DFT results

Fr2Sb3 (space group Fmmm) | GGA-PBEsol | enthalpy of formation: -0.30 eV per atom
MoNi2 (space group Cmcm) | SevenNet-0 (machine-learned potential) | enthalpy of formation: -0.14 eV per atom
HfZrVTeSe5 (space group P1) | HSE06+D3(BJ) (remark: doubtful: it includes the strain energy of another functional's geometry) | enthalpy of formation: -1.18 eV per atom
Ti2VCN2 (space group I4/mmm) | LDA (remark: doubtful: it includes the strain energy of another functional's geometry) | enthalpy of formation: -1.65 eV per atom
Ni2BiSbAsP (space group P21) | PET-OMat-S (machine-learned potential) | enthalpy of formation: -0.14 eV per atom
SrRh2Ga2 (space group P4/nmm) | HSE (remark: doubtful: it includes the strain energy of another functional's geometry) | enthalpy of formation: -0.80 eV per atom
Na4In3RhSe8 (space group R-3m) | r²SCAN | enthalpy of formation: -0.95 eV per atom
ordered PbS0.25Se0.75 (space group Pmm2) | LDA (remark: doubtful: it includes the strain energy of another functional's geometry) | enthalpy of formation: -0.53 eV per atom
Mg6In2N (space group Fm-3m) | r²SCAN | enthalpy of formation: -0.30 eV per atom
BaPdIn (space group C2/m) | PET-OMat-S (machine-learned potential) | enthalpy of formation: -0.61 eV per atom
Hf6C5O (space group C2/m) | r²SCAN | enthalpy of formation: -1.47 eV per atom
NbMoSe4 (space group C2/m), 2D form, 1 layer | PET-OMat-S (machine-learned potential) (remark: doubtful: it includes the strain energy of another functional's geometry) | enthalpy of formation: -0.76 eV per atom
Pb4CdSeS2Te2 (space group C2/m) | HSE | enthalpy of formation: -0.50 eV per atom
In4AlSb5 (space group I-4m2) | BEEF-vdW (remark: doubtful: it includes the strain energy of another functional's geometry) | enthalpy of formation: -0.09 eV per atom
Cu3SbTe4 (space group Pmn2_1) | BEEF-vdW (remark: doubtful: it includes the strain energy of another functional's geometry) | enthalpy of formation: -0.03 eV per atom
SrPt2SnAs (space group P2_1/m) | OFR2 (remark: doubtful: it includes the strain energy of another functional's geometry) | enthalpy of formation: -0.80 eV per atom